First-principles data

[PBE+U] BiCo7O12 [Im-3]: volume = 9 Å³ per atom
[rev-vdW-DF2] Ge₂Y₂Te₅ [P3̄m1], under biaxial strain of -1.5% in the (0001) plane: volume = 30 Å³ per atom